DFT results

SrAg2Te2 in P-3m1 | vdW-DF3-opt2 (remark: without LO-TO splitting) | highest optical phonon frequency at Γ 128 1/cm